First-principles data

Within GFN1-xTB (tight binding), Bi₄TeSe₂ in C2/m is found to have an energy of mixing from Bi4Te3 and Bi4Se3 in the R-3m structure of 1.855 meV/atom.